1. h-boron nitride [P63/mmc, No. 194], pair made of Be at the B position and the N vacancy, at the measured lattice, charge +1, spin 1/2, about Cs symmetry: r²SCAN on HSE06 geometries (remark: this charge is never the stable one) integrated spin density summed over all B sites 0.79 electrons, integrated spin density summed over all Be sites 0.05 electrons, integrated spin density summed over all N sites 0.16 electrons
2. 3C-carborundum [F-43m, No. 216], pair made of B at the C position and the C vacancy, 3C polytype, charge 0, spin 1/2, about Cs symmetry: DD-PBE0 on HSE06 geometries integrated spin density summed over all B sites 0.00 electrons, integrated spin density summed over all C sites 0.31 electrons, integrated spin density summed over all Si sites 0.69 electrons